At the r2SCAN level, tetragonal BaCa2LaRu (space group P4/mmm, No. 123) shows a colour CIELAB (L*) of 78, a colour CIELAB (a*) of 0.00, a colour CIELAB (b*) of 2 and a colour CIELAB (C*) of 2.
At the r2SCAN level, SrAg2ZnIn (space group Imm2) shows a colour CIELAB (L*) of 90, a colour CIELAB (a*) of -1, a colour CIELAB (b*) of 5 and a colour CIELAB (C*) of 6.
At the r2SCAN level, orthorhombic Li4Si2H (space group Cmmm, No. 65) shows a colour CIELAB (L*) of 63, a colour CIELAB (a*) of -2, a colour CIELAB (b*) of -2 and a colour CIELAB (C*) of 3.
At the r2SCAN level, cubic MgRhCuZn (space group F-43m, No. 216) shows a colour CIELAB (L*) of 80, a colour CIELAB (a*) of 3, a colour CIELAB (b*) of 10 and a colour CIELAB (C*) of 11.